tungsten substituting for indium together with added hydrogen near the amorphous Al2O3/amorphous In3GaZn2O8 interface, depth in a-In3GaZn2O8 = 0.3 Å, relative to interface 1
functional: HSE
remark: one site in one model; this method missed its lab check
Fermi-contact term A_iso for W-183, atom of highest spin density, q = +3: -156.3 MHz